Crystal & Space group & Case & Functional & Remark & Result & measured \\
\hline
tetragonal indium gallium antimonide InGa$_{2}$Sb$_{3}$ & No. 119 & - & DFT-r2SCAN & - & atomic volume 30.9 Å3/atom & - \\
Na4SeSO8 & F222 & - & PBE+D3(BJ) & doubtful: it includes the strain energy of another functional's geometry & mixing energy relative to Na$_{2}$SO$_{4}$ and Na$_{2}$SeO$_{4}$ in the Fddd structure 3.425 meV/atom & - \\
GeSe$_{2}$ & - & bismuth on the germanium site in a sheet, 1/12 substitution & DFT-PBE & - & work function φ 5.70 eV & - \\
HfZrS4 & P2/m & neutral Zr-on-Hf antisite, 24-atom cell, from the pure elements & PET-OMAD-S (machine-learned potential) & doubtful: it includes the strain energy of another functional's geometry & E$_{f}$ 0.03 eV & - \\
Y2ScAlN4 & P2/m & - & LAK & - & calculated largest gap near E$_{F}$ 0.930 eV; calculated E$_{gap}$ (HOMO-LUMO) 0.930 eV & - \\
orthorhombic ordered W$_{0.25}$Mo$_{0.75}$ (0 1 0) & No. 71 & slab thickness = 8.9 Å & DFT-r2SCAN & - & work function φ 4.70 eV & - \\
trigonal niobium germanide NbGe$_{2}$ & No. 153 & neutral germanium vacancy, Nb-rich environment, 27 atoms per supercell & MS2 & doubtful: it includes the strain energy of another functional's geometry & E$_{f}$ 1.41 eV & - \\
orthorhombic cobalt silver silicide CoAgSi$_{2}$ & No. 26 & - & PET-OMat-S (machine-learned potential) & doubtful: it relaxed to a cell whose proportions differ from the given one's by over 8% & atomic volume 14.2 Å3/atom & - \\
trigonal copper zirconium phosphide Cu$_{2}$ZrP$_{2}$ (0001) & No. 164 & slab thickness = 18.3 Å & DFT-PBEsol & - & surface energy 0.80 J m⁻² & - \\
beta-V2O5 & P21/m & sheet, 1 layer & rev-vdW-DF2 & - & CBM depth below vacuum 7.52 eV & V2O5 (Pmmn): electron affinity = 6.46 eV \\
monoclinic ordered PtS$_{0.5}$Se$_{1.5}$ & No. 10 & 2D sheet, 1-layer slab & DFT-PBEsol & - & CBM depth below vacuum 4.61 eV & - \\
hexagonal MoSSe & No. 186 & 2D sheet, 1-layer slab & DFT-r2SCAN & doubtful & ionization energy 6.22 eV & - \\
Ge7Si5 & Cm & In substituting for Si (site 5 of 5), 20% In & DFT-PBEsol & - & calculated E$_{gap}$ (HOMO-LUMO) 0.000 eV & - \\
GaIn$_{3}$Se$_{3}$Te & - & 2D sheet & DFT-HSE06 & - & calculated bandgap energy 2.32 eV & - \\
orthorhombic ordered AlP$_{0.5}$As$_{0.5}$ & No. 31 & - & PET-OMAD-S (machine-learned potential) & - & compression modulus 75 GPa & - \\
trigonal Ti$_{3}$CN$_{2}$ & No. 164 & molybdenum on the titanium site (next to 6 N), dopant: Mo, 16.7% & DFT-r2SCAN & - & near-Fermi-level density of states (DOS, window half-width ≈ 0.4 eV) 0.359 states/eV per atom & - \\